Simulation summary

Within MACE-MPA-0+D3(BJ) (machine-learned potential), RbHgBiBr$_6$ in No. 149 is found to have a lowest zone-centre optic mode frequency (negative when imaginary) of 14.45 cm^-1.